Calculated properties

r2SCAN+rVV10 predicts that the reaction Si-O + H2 → Si-H + H-O of one molecule with one Si-O bond in La2Si2O7 with an amorphous structure (for cleavage of one typical Si–O bond of length 1.61 Å, Si center bound to 4 O, departing O bound to 1 Si and 2 La, angles at O of 100° and 143° to the bond) (remark: this method missed its lab check on reaction energies; a learned potential made the glass; other bonds change too; the search is unsure in glasses with a metal; the attacked bond doesn't fully break) has a reaction free energy (25 °C, 1 bar of each gas) of 1.61 eV, a reaction free energy (400 °C, 1 bar of each gas) of 2.10 eV and a reaction free energy (900 °C, 1 bar of each gas) of 2.76 eV.